Simulation summary

Calculations on Ni₂RhAu₂Zn₃Ga [I4mm] with DFT (r2SCAN) yield a shear modulus G of 46 GPa and a Young's modulus of elasticity of 126 GPa.
Calculations on Ca5As2O2 [Ima2] with DFT (r2SCAN) yield an atomic volume of 22.1 Å³ per atom.
Calculations on the (310) facet of Zn₃BeTe₄ [P4̄3m] with r2SCAN+rVV10 (remark: perhaps lowered by a distortion) yield a surface energy σ of 0.62 J/m2.
Calculations on a dilute O impurity in Sc₂HfN₃ [P6₃/mmc] with DFT (r2SCAN) yield a solution energy of O on the N site of -6.86 eV, an E_sol(O_N) at the solubility limit of -0.77 eV and a ΔV per O-for-N substitution of -0.9 Å3.
Calculations on Ni₃P [I4̄] with DFT (r2SCAN) yield a mass density of 8.08 g cm⁻³, a formation energy ΔEcp relative to the most competing phases of -16 meV/atom, a cohesive energy of the solid of 4.77 eV per atom and a D(EF) of 0.54 per eV per atom. As measured, it has a density of 7.66 g/cm³ (X-ray).
Calculations on Li2CaPN3 [C2/c] with DFT (r2SCAN) yield a mass density of 2.80 g cm⁻³ and a cohesive energy of the solid of 4.24 eV per atom.
With DFT (r2SCAN), we obtain for the (110) facet of Co₃Rh₄Ge [I4/mmm] a surface energy σ of 1.84 J/m2.
Calculations on Cu₃ScTe₃ [Imm2] with r2SCAN+rVV10 yield a calculated band gap Eg of 0.88 eV.
Calculations on TiAl [Pmma] with DFT (r2SCAN) yield a mass density of 3.85 g cm⁻³, a formation energy ΔEcp relative to the most competing phases of -17 meV/atom, a cohesive energy of the solid of 4.58 eV per atom and a D(EF) of 0.55 per eV per atom. Experiment gives TiAl (L1_0, P4/mmm) a cohesive energy of 4.51 eV per atom. Experiment gives TiAl (γ, L1_0, P4/mmm) a density of 3.837 g/cm³.
With DFT (r2SCAN), we obtain for the (100) surface of Ba3Al12S20 [P21] (remark: on (100), N next to Al, H to S) an activation barrier Ea for NH₃(ads) dissociation calculated with the r2SCAN functional of 1.06 eV, a dissociative chemisorption energy of NH₃ with fragments on neighbouring sites at the r²SCAN level of -0.66 eV and a r2SCAN transition-state energy for NH₃ dissociation of -0.59 eV.
Calculations on the (211) surface of Sm3Ni3Sb4 [I-43d] (no spin) with DFT (r2SCAN) yield a surface energy σ of 1.07 J/m2.
Calculations on Ba₄GeSiAs₈ [I4̄] with r2SCAN+rVV10 yield an E_form of -0.89 eV per atom.
Calculations on the (100) surface of Be2AlSbTe2 [Cmc21] with r2SCAN+rVV10 yield a valence band maximum below the vacuum level of 5.31 eV.
With DFT (r2SCAN), we obtain for LuAl₂₃B₄₈ [R3̄m] an E_form of -0.07 eV per atom.
With DFT (r2SCAN), we obtain for the (011) facet of Sc₇Pd₃₉BeAlSn₈ [Imm2] a surface energy σ of 1.41 J/m2.
Calculations on the (100) surface of La2PtSb2 [I-42d] with r2SCAN+rVV10 yield a work function φ of 3.76 eV.
Calculations on Sc₄GaS₅ [R3̄m] with DFT (r2SCAN) yield a net magnetization of 0.00 Bohr magnetons per atom.
With DFT (r2SCAN), we obtain for the (10-12) surface of MgHfS2 [P63/mmc] a surface energy σ of 1.23 J/m2.
Calculations on the (100) facet of Mn₂Fe₃GeSi₂ [Cmcm] with DFT (r2SCAN) yield a surface energy σ of 1.64 J/m2.
Calculations on HgBeTe2 [Pna21] with G₀W₀@r2SCAN (with r2SCAN's spin-orbit coupling added) yield a calculated spin-orbit-corrected G0W0 minimum direct gap of 1.87 eV and a calculated G₀W₀+SOC gap difference Eg(direct) − Eg(fundamental) of 0.00 eV.
Calculations on NaLi₂In₃Rh₄F₂₄ [R3̄] with DFT (r2SCAN) yield a shear modulus G of 30 GPa and a Young's modulus of elasticity of 74 GPa.
Calculations on NiIrSn₃ [Pnma] with DFT (r2SCAN) yield an atomic volume of 19.8 Å³ per atom.
With the study of doping limits (r2SCAN, against HSE06's band edges), we obtain for Rb₂Mg₂SbAs [P4mm] a p-type pinning energy relative to the VBM of -0.48 eV and an EC − EF at the n-type doping limit of -0.45 eV.
Calculations on the (111) surface of Ta3NbSi2 [Cmmm] with DFT (PBEsol) yield a work function φ of 4.05 eV.
Calculations on scheelite-type ZrGeO₄ with DFT (r2SCAN) yield a highest hole effective mass in any crystal direction of 24.91 m_0, a splitting between the top two valence bands at the VBM of 0.00 eV, a minimum energy spacing between the highest and second-highest valence bands near the band edge of 0.00 eV and a depth of the highest opposite-spin valence state below the valence band maximum of 0.00 eV.
Calculations on the (111) surface of Ni8Pt8B [I4/mmm] with PET-MAD, on structures that it relaxed and DFT didn't (remark: on the B side of (111), with the saddle 0.30 eV below the gas) yield an energy barrier for dissociating gaseous H₂O on the surface from a machine learning force field (MLFF), with structures optimised by the same model of 0.00 eV.
With DFT (r2SCAN), we obtain for the (131) facet of SrCa₃Cd₂O₆ [C2/m] a surface energy σ of 0.71 J/m2.
With DFT (r2SCAN), we obtain for Co₃NiCu₈ [P3m1] (remark: the magnetic order is undecided) a maximum local moment m_max of 1.98 μB, a spontaneous magnetization of 0.53 T, an abs((N_↑ − N_↓)/(N_↑ + N_↓)) at EF of 43 % and a ferromagnetic stabilization energy relative to the lowest competing magnetic order of 1 meV per magnetic atom.
Calculations on the (210) facet of WSi [P2₁3] with DFT (r2SCAN) yield a work function φ of 4.64 eV.
Calculations on Sr3CoNbO7 [Aea2] with hybrid DFT (HSE06) yield a maximum local moment m_max of 2.93 μB, a spontaneous magnetization of 0.00 T and a ferromagnetic stabilization energy relative to the lowest competing magnetic order of -174 meV per magnetic atom.
Calculations on Ga17Sn6SbO40 [P1] with r2SCANh yield a mass density of 5.87 g cm⁻³.
Calculations on Cs₂NiW₃O₁₂ [R32] with DFT (r2SCAN) yield a bulk modulus K of 123 GPa.